Formula & Space group & System & Theory & Remark & Result \\
\hline
ordered MoSe$_{1.75}$S$_{0.25}$ & - & 2D sheet, isotropic in-plane strain of -1% & PBE & - & computed band gap 1.60 eV \\
tetragonal BaTiO3 & P4mm & -0.5% uniaxial strain along [001] & rigid-ion Morse (force field) & doubtful & minimum optical phonon frequency ω$_{min}$ at the Γ point (imaginary modes negative) 192.0 cm^-1 \\
ordered InP$_{0.2}$Sb$_{0.8}$ & No. 160 & -2.25% [0001] uniaxial strain & PBE & - & lattice parameter a 4.625 Å; lattice parameter c 55.09 Å; crystallographic density D$_{x}$ 5.332 g/cm³; average nearest-neighbor distance 2.770 Å; shortest bond length from P to its first coordination sphere 2.568 Å; longest P–neighbour distance in the first coordination sphere 2.744 Å \\
Ge11Si & P3m1 & - & revPBE+SOC & doubtful: it includes the strain energy of another functional's geometry & formation energy from the elements 0.03 eV/atom \\
La2Ag3Cu3Al4 & Amm2 & +1.6% uniaxial strain along [010], other dimensions held & PBE+D3(BJ) & - & computed band gap 0.00 eV \\
YSbI$_{6}$ & No. 146 & - & PET-MAD-S 1.6+D3(BJ) (machine-learned potential) & without LO-TO splitting & ω$_{max}$(Γ) 175 cm^-1 \\
WRe & Cmmm & +1% biaxial strain in the (100) plane & EAM (force field) & - & mean atomic volume 14.8 Å3/atom \\
SeS & C2 & C2 order with 100% unlike pairs & r²SCAN+D3(BJ) & doubtful: it includes the strain energy of another functional's geometry & formation energy from the elements 0.01 eV/atom \\
ordered Mg$_{0.5}$Cd$_{0.25}$Zn$_{0.25}$O & No. 6 & +1.12% shear, axes [001] and [010] & AM05 & - & electron effective mass 0.22 mₑ \\
Ti$_{3}$Hf$_{2}$C$_{2}$N$_{3}$ & No. 44 & - & r2SCAN & - & longest Hf–neighbour distance in the first coordination sphere 2.313 Å \\
Ga$_{3}$Al$_{3}$Sb$_{4}$As$_{2}$ & No. 25 & - & PET-OMat-S (machine-learned potential) & - & formation energy from the elements -0.21 eV/atom \\
TiZr$_{2}$Al & No. 166 & -1.6% [11$\bar{2}$0] uniaxial strain & PBE & - & electronic DOS in a window of about ±0.4 eV centered on the Fermi energy 1.013 states/eV per atom; maximum spin magnetic moment on a single atom 1.212 μB; elastic strain energy 0.708 meV/atom; σ (uniaxial, tension positive) -0.633 GPa \\